With DFT-PBEsol, we obtain for tetragonal ZrSiO4 (zirconium silicate) (space group P4/nbm, No. 125) a calculated minimum direct band gap of 3.512 eV.
With rVV10, we obtain for monoclinic NiSnSeS2 (space group C2/m, No. 12) an E_f of -0.33 eV atom⁻¹.